{"compound": "gaseous Rh(OMe)3", "system": "name: trimethoxorhodium", "method": "CCSD(T)//ωB97X-D3(BJ)", "remark": "not checked against measurements", "vertical ionization energy [eV]": 8.51, "adiabatic ionization potential [eV]": 8.06, "VEA [eV]": 0.67, "AEA [eV]": 1.80, "VDE of the anion [eV]": 2.67}